DFT results

tetragonal Au1 La1 Y1 Zn1 (P4mm) by r²SCAN+SOC -> ΔE$_{f}$ -0.6 eV atom⁻¹
tetragonal Ag1 Pd1 Zr1 (I4mm) by r²SCAN -> ΔE$_{f}$ -0.5 eV atom⁻¹